HgS4SeZn4 in No. 8, neutral Zn vacancy (site 4 of 4), 30-atom cell, from the pure elements / OFR2 (remark: doubtful: it includes the strain energy of another functional's geometry) / defect formation energy: 3.94 eV
Hf5N6Y in No. 12, neutral N vacancy (site 2 of 2), 36-atom cell, from the pure elements / hybrid DFT (HSE06) (remark: doubtful: it includes the strain energy of another functional's geometry) / defect formation energy: 3.44 eV
CoFeNi2 in No. 123, neutral Ni vacancy, 32-atom cell, from the pure elements / PET-OMat-S (machine-learned potential) / defect formation energy: 1.97 eV
Cd2Hg5Te7 in No. 119, neutral Hg vacancy (site 3 of 3), 28-atom cell, from the pure elements / hybrid DFT (HSE06) (remark: doubtful: it includes the strain energy of another functional's geometry) / defect formation energy: 2.48 eV
Pt2SSe5Sn in No. 156, neutral Se vacancy (site 2 of 5), 36-atom cell, from the pure elements / DFT (LDA) (remark: doubtful: it includes the strain energy of another functional's geometry) / defect formation energy: 2.22 eV
Ta3WTi2C6 in P-1, neutral Ta vacancy (site 1 of 2), 24-atom cell, from the pure elements / hybrid DFT (HSE06) (remark: doubtful: it includes the strain energy of another functional's geometry) / defect formation energy: 5.58 eV
AgSnZnZr in No. 47, neutral Zr vacancy, 32-atom cell, from the pure elements / hybrid DFT (HSE06) (remark: doubtful: it includes the strain energy of another functional's geometry) / defect formation energy: 2.36 eV
La3PdIn11 in P4/mmm, neutral La vacancy (12-fold site), 30-atom cell, from the pure elements / BEEF-vdW (remark: doubtful: it includes the strain energy of another functional's geometry) / defect formation energy: 2.45 eV
As6Sc5Ti in No. 12, neutral As self-interstitial, 36-atom cell, from the pure elements / DFT (r2SCAN) / defect formation energy: 4.27 eV
V2W in I4/mmm, neutral O interstitial, 27-atom cell, V-rich / hybrid DFT (HSE06) (remark: doubtful: it includes the strain energy of another functional's geometry) / defect formation energy: -3.34 eV
In4La3Mg2 in No. 12, neutral Mg on the In site (3-fold site), 36-atom cell, from the pure elements / DFT (r2SCAN) / defect formation energy: 1.14 eV
GaMn2Zn5 in No. 55, neutral Zn vacancy (site 3 of 3), 32-atom cell, from the pure elements / DFT (LDA) (remark: doubtful: it includes the strain energy of another functional's geometry) / defect formation energy: 2.17 eV
N5Sc6 in No. 12, neutral N vacancy (site 3 of 3), 33-atom cell, Sc-rich / MACE-MPA-0 (machine-learned potential) / defect formation energy: 0.18 eV
Pt2CuZn in I4/mmm, neutral Pt vacancy, 32-atom cell, from the pure elements / DFT-PBEsol / defect formation energy: 1.61 eV
CLaRu2Zn2 in No. 123, neutral Ru vacancy, 24-atom cell, from the pure elements / PET-MAD-S 1.6 (machine-learned potential) / defect formation energy: 2.17 eV
NiPt2Y3 in No. 11, neutral Y vacancy (next to 2 Ni and 5 Pt), 24-atom cell, from the pure elements / DFT-PBEsol / defect formation energy: 3.87 eV